First-principles data

[r2SCAN] CrO6PbTc [No. 149]: effective density of states in the valence band at room temperature = 6.6e+19 cm⁻³, valence-band separation Ev1 − Ev2 within the VBM spin channel = 0.20 eV, energy separation between the spin-up and spin-down valence-band maxima = 0.13 eV
[HSE06] AlRbS4U [No. 2]: computed minimum direct band gap = 2.34 eV